{"compound": "K2CuSb", "space_group": "No. 63", "method": "r²SCAN+rVV10", "VB1–VB2 splitting [eV]": 0.38}
{"compound": "Sr2Pd4Zn3In", "space_group": "P-4m2", "method": "r2SCAN", "perceptual lightness L*": 86, "CIELAB a*": -3, "b* (CIELAB color)": 13, "colour coordinate C* (CIELAB)": 13}